{"formula": "RbMnPuBr6", "sg": "P-31c", "xc": "r2SCAN+U+rVV10", "volume per atom [Å^3/atom]": 36.3}